First-principles data

formula & space group & theory & bulk modulus [GPa] \\
\hline
Ga$_3$SbAs$_2$ & P3m1 & SevenNet-0 (machine-learned potential) & 47 \\